| Compound | Space group | System | Method | Result |
|---|---|---|---|---|
| Ca2BiNbO6 | Cmc21 | at 300 K | DFT-r2SCAN | lattice thermal conductivity 1.2 W/(m K); isotopically pure lattice thermal conductivity 1.2 W/(m K); lattice thermal conductivity in 100 nm grains 1.1 W/(m K); lattice thermal diffusivity 0.57 mm²/s; isochoric heat capacity 2.16 MJ/(m³ K); heat capacity weighted anharmonic linewidth percent of frequency 6.8 |
| YbCl2 | Pbca, no. 61 | absolute temperature 300 K | DFT-r2SCAN | lattice thermal conductivity 1.4 W/(m K); isotopically pure lattice thermal conductivity 1.4 W/(m K); lattice thermal conductivity in 100 nm grains 1.1 W/(m K); lattice thermal diffusivity 0.88 mm²/s; isochoric heat capacity 1.60 MJ/(m³ K); heat capacity weighted anharmonic linewidth percent of frequency 4.0 |
| FeAl2TeO8 | Cmmm, no. 65 | absolute temperature 300 K | r²SCAN+U | lattice thermal conductivity (a) 42 W/(m K); lattice thermal conductivity (b) 25 W/(m K); lattice thermal conductivity (c) 50 W/(m K) |
| MgZn2(AsO4)2 | P2_1/c, no. 14 | absolute temperature 600 K | DFT-r2SCAN | lattice thermal conductivity 1.3 W/(m K); isotopically pure lattice thermal conductivity 1.3 W/(m K); lattice thermal conductivity in 100 nm grains 1.2 W/(m K); lattice thermal diffusivity 0.47 mm²/s; isochoric heat capacity 2.85 MJ/(m³ K); heat capacity weighted anharmonic linewidth percent of frequency 7.5 |
| MgAs2O6 | P6_3/mcm, no. 193 | absolute temperature 600 K | DFT-r2SCAN | lattice thermal conductivity (a) 8.8 W/(m K); lattice thermal conductivity (b) 8.8 W/(m K); lattice thermal conductivity (c) 4.6 W/(m K) |
| Ca6Ni5O15 | P21 | at 600 K | r²SCAN+U | lattice thermal conductivity (a) 2.4 W/(m K); lattice thermal conductivity (b) 1.6 W/(m K); lattice thermal conductivity (c) 2.8 W/(m K) |
| orthorhombic RuTe2 | - | absolute temperature 600 K | DFT-r2SCAN | lattice thermal conductivity (a) 11 W/(m K); lattice thermal conductivity (b) 10 W/(m K); lattice thermal conductivity (c) 13 W/(m K) |
| Ba3WO6 | R-3 | at 600 K | DFT-r2SCAN | lattice thermal conductivity 1.6 W/(m K); isotopically pure lattice thermal conductivity 1.6 W/(m K); lattice thermal conductivity in 100 nm grains 1.3 W/(m K); lattice thermal diffusivity 0.75 mm²/s; isochoric heat capacity 2.13 MJ/(m³ K); heat capacity weighted anharmonic linewidth percent of frequency 6.8 |